Task: estimate the a mean-field microkinetic model on r2SCAN+rVV10//rev-vdW-DF2 (worse than guessing on published processes) result for thermal ALD of IrSi on Si-terminated IrSi(011) (b < a < c setting) using IrCl(CO)3 followed by SiH3Cl (doses: 10 Pa for 2 s then 100 Pa for 10 s, with 5 s purges) (remark: this model missed its lab check; growth from the precursor alone may be false; the model has no sink for the precursor's carbon, so any that stays limits growth; some by-products' volatility is assumed; no growth of IrSi, with solid C favoured; that may be false, as this functional puts deposition too far uphill).
Answer: net GPC (Ir, 100 °C) 0.00 atoms/nm² and net GPC (Si, 100 °C) 0.00 atoms/nm²

Q: What does PBEsol ΔSCF on r2SCAN+rVV10 geometries give for a Cl atom (in Cl3Zr; bonded to Zr, and to Zn of the surface; one of 2 alike) of the adsorbed product of the step O-H* + ZrCl4 → O-ZrCl3* + HCl on hydroxylated wurtzite ZnO(0001) (5.6 bridging OH/nm²) (θ = 0.92 nm⁻²) (remark: its lab check passed, but had no case like this; the slab has an unscreened polarization field; the slab's own field lowers the top's lines by roughly 0.2 eV against the substrate's; the product may have lower forms)?
A: The Cl 2p3/2 binding energy (referenced to the vacuum level of the adsorbate-free surface, calibrated to one measured line) is 201.89 eV.

Q: What does r2SCAN+rVV10 give for (Ga, Y)-codoped w-AlN with Ga on 8.33% and Y on 8.33% of cation sites (zero external stress, random alloy modelled by one Al40Ga4Y4N48 SQS)?
A: The average Born effective charge of N perpendicular to the c axis is -2.62 e and the mean Born effective charge of nitrogen parallel to the c axis is -2.75 e.

Task: estimate the ωB97M-V/C-PCM//B3LYP-D4 result for Si-N bond scission by aqueous H3PO4 in Si(NHSiH3)(OH)2-NHSiH3 (a model cluster for Si3N4) (associative pathway, 3 additional explicit waters, etchant concentration 1 mol/L) (remark: this method missed its lab check).
Answer: ΔG of the reactant complex vs. separated reactants (25 °C) 22.5 kJ mol⁻¹, ΔG_TS1 relative to the sum of the isolated reactants (Si–O bond making, T = 25 °C) 41.9 kJ mol⁻¹, G_rel of the intermediate (adduct, 25 °C, separated reactants as reference) 5.5 kJ mol⁻¹, free energy of the second transition state (Si–N bond breaking) relative to the isolated reactants at 25 °C 12.3 kJ mol⁻¹ and Gibbs free energy of the product complex relative to the separated reactants at 25 °C -33.1 kJ mol⁻¹

Task: estimate the HSE06-D3//r2SCAN+rVV10 result for atomic F adsorbed on α-cristobalite SiO2(101) with 4.9 Cl per nm² (θ = 0.61 nm⁻²) (remark: not checked against measurements; at best metastable, as a reacted form is lower in r2SCAN+rVV10).
Answer: E_ads (negative for stable adsorption) -0.38 eV and binding energy relative to ½ F2 (negative = more stable than ½ F2) 0.39 eV

Q: What does HSE06 give for interstitial H near the interface of amorphous HfO2 on amorphous InGaZnO4 (0.3 Å into the amorphous HfO2 from interface 1, bonded to 1 O at charge +1, bonded to 1 In + 1 Zn at charge -1) (remark: one site in one model; one charge is only metastable; this method missed its lab check; includes rebonding)?
A: The charge transition level above the a-InGaZnO4 VBM for 0 → +1, at the fixed geometry of the initial charge state is 0.65 eV, the lattice relaxation energy following the vertical 0 → +1 transition is 5.49 eV and the configuration coordinate displacement ΔQ for the +1/0 transition is 18.9 amu^½ Å.

Task: estimate the HSE06-D3//r2SCAN+rVV10 result for hexafluoroacetylacetone (enol) adsorbed on Si0.5Ge0.5(100)-(2×1), with one H on each dimer atom (coverage 0.82 per nm², reacted: C5H3O2F6 (with H from the surface, on Si)) (remark: not checked against measurements; one random arrangement of the alloy; other products may be lower).
Answer: reactive adsorption energy from the gas (negative if exothermic) -1.77 eV

Q: What does r²SCAN give for an O atom (bonded to 2 In and 2 Ga at 1.85 to 2.57 Å) in In-Ga-Zn oxide (amorphous, 2:2:1 metal atomic ratio) (melt-quench model no. 7, without defects) (remark: such values missed their lab check; a learned potential made the glass)?
A: The ¹⁷O C_Q is -4.27 MHz and the η_Q is 0.53.

Q: What does harmonic transition-state theory on rev-vdW-DF2 give for the surface reaction CN(a) → C(a) + N(a) on the Mo(110) facet (remark: this method missed its lab check on barriers)?
A: The log10(k_1/s⁻¹), forward step, T = 200 °C is -1.8, the log10(k_1/s⁻¹), forward step, T = 300 °C is 0.8, the log10(k_1/s⁻¹), forward step, T = 400 °C is 2.7 and the log10 k_b (s⁻¹ per site, unit coverages) at 300 °C is -4.1.

Task: estimate the r2SCAN+rVV10//rev-vdW-DF2 result for the reaction IrCl(CO)3(g) + Al(CH3)3(g) + 1/2 H2(g) → Ir(s) + Al(CH3)2Cl(g) + 3 CO(g) + CH4(g) (remark: this method missed its lab check, putting depositions too far uphill).
Answer: electronic contribution to the reaction energy 0.07 eV, reaction free energy at 200 °C with each gas at 1 bar -1.56 eV, reaction free energy at 300 °C with each gas at 1 bar -1.88 eV and reaction free energy at 400 °C with each gas at 1 bar -2.20 eV

Q: What does r2SCAN molecular dynamics give for the recoil ejection of SiF from the surface of clean Si(100)-p(2×2) buckled-dimer surface after addition of 0.8 HF per nm² (COM kick to SiF along the outward normal, E_recoil = 8.317 eV, 3 Si-Si bonds to slab, group's Si at depth 1.49 Å from topmost atom, A_cell = 1.18 nm², T = 0 K, one run)?
A: The out-of-plane translational kinetic energy of the SiF group at time 103.3 fs is 0.97 eV, the out-of-plane translational kinetic energy of the SiF group at time 130.3 fs is 0.71 eV and the out-of-plane translational kinetic energy of the SiF group at time 161.8 fs is 0.55 eV.

Task: estimate the RPBE result for ordinary Si–O bond in the vicinity of the interface of amorphous La2O3 on amorphous SiO2 (2.7 Å into the amorphous SiO2 from interface 1, total charge 0, reaction: Si-O + a free H atom → Si• + H-O) (remark: one path at one site in one model; an end point may not be fully relaxed; may include a change elsewhere in the stack; not checked against measurements).
Answer: energy of the final state relative to the neutral site alone and a free H atom 0.04 eV

Q: What does r2SCAN+rVV10//rev-vdW-DF2 give for SiI4 on the Si-terminated (110) surface of Mo3Si (remark: the same calculation in rev-vdW-DF2 missed its lab check; some starts fell apart, so it may be short-lived)?
A: The adsorption energy (negative values indicate binding) is -2.46 eV and the formation energy referenced to gas-phase HI, SiH4 and H2 is -5.22 eV.

Q: What does transition-state theory with Eckart tunneling on ωB97M-V//ωB97X-D3(BJ) give for the gas-phase reaction MoOF4 + SiH3OH → MoO(OSiH3)F3 + HF (second reactant: a molecular model of a lone silanol, in its smallest model; surface modeled: silica) (remark: not checked against measurements)?
A: The log₁₀ reaction probability per collision (100 °C, high-pressure limit) is -7.0, the log₁₀ reaction probability per collision (200 °C, high-pressure limit) is -6.6, the log₁₀ reaction probability per collision (300 °C, high-pressure limit) is -6.3 and the log₁₀ reaction probability per collision (400 °C, high-pressure limit) is -6.1.

Q: What does r2SCAN-D4//PBE0-D3(BJ) give for the gas-phase reaction Cu(acac)2 → Cu(acac) + acac (acac: acetylacetonato) (remark: not checked against measurements)?
A: The bond dissociation enthalpy at 298 K is 331.0 kJ mol⁻¹.

Q: What does transition-state theory on HSE06-D3(BJ)//r2SCAN+rVV10 give for the reaction O-H* + Mo(cht)(CO)3 → O-Mo(CO)3(cht·H)* (Mo(cht)(CO)3 = tricarbonyl(cycloheptatriene)molybdenum) on amorphous Ta2O5 surface with an OH density of 4.7 nm⁻² (1.27 nm² supercell, gas pressure 10 Pa) (remark: r2SCAN+rVV10 missed its lab check on sticking probabilities; one patch of a glass that a learned potential made; the product can fall back, so it assumes a further step that takes 1 s; the saddle may be that of another motion; the slab has a lower form; with estimated vibrations)?
A: The log10 of net reaction events per site per second at 150 °C, disregarding competing reactions is -7.7, the log10 of net reaction events per site per second at 250 °C, disregarding competing reactions is -6.6, the log10 of net reaction events per site per second at 350 °C, disregarding competing reactions is -7.7 and the log10 of net reaction events per site per second at 450 °C, disregarding competing reactions is -8.8.

Q: What does HSE06 on r2SCAN geometries give for the perfect screw dislocation in AlP (F-43m) (Burgers vector 1/2⟨110⟩, line along ⟨110⟩, core structure: glide set, reconstructed with a double period, dipole array with cores 19 Å apart) (remark: this method missed its lab check)?
A: The energy of the highest occupied state above the bulk valence band maximum, for a bulk band gap of 2.28 eV is 0.34 eV and the lowest unoccupied level relative to the bulk VBM (bulk band gap 2.28 eV) is 2.20 eV.

Q: What does harmonic transition-state theory on optB88-vdW//rev-vdW-DF2 give for Al(C2H5)3* + TiF4* -> Al(C2H5)3F* + TiF3* on Al-terminated Al3Ti (110) (remark: the same calculation in rev-vdW-DF2 missed its lab check on barriers; only an estimate, as no saddle converged; a reactant or product has no intact minimum)?
A: The log10 k_b (s⁻¹ per site, unit coverages) at 300 °C is 7.2.

Q: What does PBEsol give for the band of the scissor of NH2 bonded to Si (9 modes per cell) on β-Si3N4(0001) with surface densities of 6.0 nm⁻² for NH2 and 6.0 nm⁻² for NH (cell area 1.5 nm²) (remark: not checked against measurements; rough, from few k-points)?
A: The IR intensity per cell summed over both in-plane directions is 33 km/mol.

Task: estimate the harmonic transition-state theory on rev-vdW-DF2 result for the reaction Ru(CH2CHCHCH)(PhEt)* → Ru(PhEt)* + CH2CHCHCH* on Ru(0001) (PhEt: ethylbenzene) (remark: this method missed its lab check on barriers).
Answer: log10(k_1/s⁻¹), forward step, T = 200 °C 11.2, log10(k_1/s⁻¹), forward step, T = 300 °C 11.5, log10(k_1/s⁻¹), forward step, T = 400 °C 11.7 and log10 k_b (s⁻¹ per site, unit coverages) at 300 °C 8.5

Q: What does r2SCAN+rVV10 give for the reaction Si-C + NH3 → Si-NH2 + H-C of one molecule with one Si-C bond in Si40C44H60 model of a-SiC:H at 42 at% H (at one 1.91 Å bond picked for a low transition state and for a low product, with the attacked Si bonded to 1 H and 3 C, and the leaving C to 1 H and 3 Si at angles of 101°, 103° and 131° to the bond, with the molecule beside it, before it reacts) (remark: the glass is a bond-switching model)?
A: The separation between the Si under attack and the departing C is 1.92 Å, the interatomic distance from the attacked Si center to the N of the reacting molecule is 3.75 Å, the distance d(N–H) between the molecule's N and the H being transferred is 1.02 Å and the distance between the leaving-group carbon and the transferring hydrogen is 4.16 Å.

Q: What does HSE06 give for interstitial hydrogen near the interface between Al2O3 and Si(001) (0.2 Å into the Si from interface 2, the lower (001) face of Si against Al2O3, bonded to 1 O at charge +1, bonded to 1 Si at charge -1) (remark: one site in one model; a metastable level; this method missed its lab check)?
A: The thermodynamic transition level ε(+1/0) relative to the Si valence band maximum is 0.94 eV, the trap depth below the Si conduction band, +1/0 transition is 0.18 eV, the +1/0 CTL referenced to the VBM of amorphous Al2O3 is 4.37 eV, the E_c − E(+1/0), amorphous Al2O3 is 1.07 eV, the thermodynamic transition level ε(0/-1) relative to the Si valence band maximum is 0.38 eV and the trap depth below the Si conduction band, 0/-1 transition is 0.74 eV.

Task: estimate the ωB97M-V//PBE0-D3(BJ) result for the gas-phase reaction Sb(OtBu)3 + H2O → Sb(OH)(OtBu)2 + tBuOH (remark: not checked against measurements).
Answer: molar enthalpy of reaction, Δ_rH_m, at 298 K 2.0 kJ mol⁻¹, reaction Gibbs free energy at 298 K and 1 bar -11 kJ mol⁻¹, reaction Gibbs free energy at 500 K and 1 bar -22 kJ mol⁻¹ and reaction Gibbs free energy at 700 K and 1 bar -33 kJ mol⁻¹

Task: estimate the r2SCAN+rVV10//rev-vdW-DF2 result for the reaction CHOH* → HCO* + H* on Al-terminated θ-CuAl2(001) (remark: the same calculation in rev-vdW-DF2 missed its lab check).
Answer: energy barrier for the surface reaction from the adsorbed initial state 0.82 eV